Calculated properties

O at the Σ19 (116)[1-10] symmetric tilt grain boundary in bcc Mo, one solute atom per 0.61 nm² by PBEsol (remark: the same calculation in r2SCAN missed its lab check) -> minimum segregation energy over all sites, relative to an interstitial site in bulk Mo (negative if bound) -2.64 eV
B at the Mo(110)/TiN(111) coincidence interface with Ti-terminated TiN, solute coverage 1 atom per 0.98 nm², 14:13 coincidence cell, 0.8° rotation, TiN strained 0.2% and -2.7% by PBEsol (remark: not checked against measurements; an idealized interface, with no sites tried inside the TiN) -> minimum segregation energy over all sites, relative to an interstitial site in bulk Mo (negative if bound) -1.87 eV